| formula | space group | theory | result |
|---|---|---|---|
| ScAl2N3 | P3m1 | GGA-PBEsol | lowest q = 0 optical phonon frequency ν_opt (minus sign if imaginary) 118.1 cm-1; one-third of the trace of the high-frequency dielectric tensor 5.638; long-wavelength index of refraction (isotropic average) 2.374; extraordinary minus ordinary refractive index -0.057 |
| tetragonal NiIr₂Si₆ | I4/mmm | GGA-PBEsol | lowest q = 0 optical phonon frequency ν_opt (minus sign if imaginary) 93.49 cm-1 |